First-principles data

KSrCdBr5 (space group C2/c) | r2SCAN + SOC | spin-orbit-induced spin splitting in the valence band: 0.00 meV | linear-in-k valence-band spin-splitting parameter: 0.00 eV Å | spin splitting of the conduction band: 0.00 meV | spin-splitting parameter α of the conduction band: 0.00 eV Å
V4Zn5 (space group No. 139) | DFT-r2SCAN | magnetic moment: 0.00 μB/atom
BaPtZn2 (space group No. 160) | DFT-r2SCAN | free-carrier plasma frequency: 4.73 eV | rms Fermi velocity ⟨v_F²⟩^(1/2): 6.09 ×10⁵ m/s | ρλ: 14.9 ×10⁻¹⁶ Ω m² | plasma frequency along the direction where it is lowest: 3.27 eV | largest principal plasma frequency: 5.31 eV | resistivity × MFP along the best axis: 12.8 ×10⁻¹⁶ Ω m²
LiCa2C3H (space group P4/mbm) | DFT-r2SCAN | C 2p PDOS per atom integrated over occupied states: 3.6 | carbon 2p band centre (filled states only, valence band top at zero): -4.31 eV | H 1s PDOS per atom integrated over occupied states: 1.6 | hydrogen 1s band centre (filled states only, valence band top at zero): -4.32 eV
Ag6Au2Al (space group No. 12) | DFT-r2SCAN | real permittivity ε′ at 633 nm: -15 | imaginary part of the dielectric constant at a wavelength of 633 nm: 9.2
C4H10ClN (space group No. 62) | DFT-HSE06 | calculated minimum direct energy gap: 6.71 eV | calculated band gap with SOC: 6.59 eV
Ca2Co2SiC (space group Immm) | DFT-r2SCAN | mean atomic volume: 16.9 Å³ per atom
KNaSeO4 (space group No. 82) | DFT-r2SCAN | effective mass of electrons: 0.63 m_e
In3AlF6 (space group No. 69) | DFT-r2SCAN | In 5s PDOS per atom integrated over occupied states: 1.7 | indium 5s band centre (filled states only, valence band top at zero): -2.08 eV | In 5p PDOS per atom integrated over occupied states: 0.6 | indium 5p band centre (filled states only, valence band top at zero): -4.03 eV | Al 3p PDOS per atom integrated over occupied states: 0.5 | aluminum 3p band centre (filled states only, valence band top at zero): -5.68 eV
Ba2CaGa2O6 (space group I4/mmm) | DFT-r2SCAN | ab-plane hole mass: 0.83 m_e
Cs2CrBr2Cl4 (space group No. 69) | r2SCAN+U+rVV10 | spontaneous magnetization: 0.088 T | spin polarization at E_F: 83 %
Sc4GeSe2S (space group No. 10) | DFT-r2SCAN | principal EFG component V_zz at the Ge site: -0.51 ×10²¹ V/m² | (V_xx − V_yy)/V_zz at the Ge site: 0.51 | modulus of the germanium nuclear quadrupole coupling e²Qq/h: 2.44 MHz | highest zero-field quadrupole resonance frequency of the Ge nuclei: 0.397 MHz | principal EFG component V_zz at the S site: -0.70 ×10²¹ V/m² | (V_xx − V_yy)/V_zz at the S site: 0.18